First-principles data

1. Ga vacancy containing extra H near the interface of amorphous HfO2 on amorphous InGa3Zn2O8, in the amorphous InGa3Zn2O8, 3.0 Å away from interface 1: HISS (remark: one site in one model; a metastable level in HSE06; the passivant doesn't stay bonded at the defect; includes a wider rearrangement of the stack; its depth differs with its charge; the same calculation in HSE06 missed its lab check) +1/0 CTL referenced to the VBM of amorphous InGa3Zn2O8 2.47 eV
2. O vacancy decorated with 2 H atoms near the amorphous Al2O3/amorphous InGa3Zn2O8 interface, in the amorphous Al2O3, 5.2 Å away from interface 1: DFT-r2SCAN (remark: one site in one model; one charge is only metastable; the same calculation in HSE06 missed its lab check) +2/+1 CTL referenced to the VBM of amorphous InGa3Zn2O8 4.72 eV, +2/0 CTL referenced to the VBM of amorphous InGa3Zn2O8 2.97 eV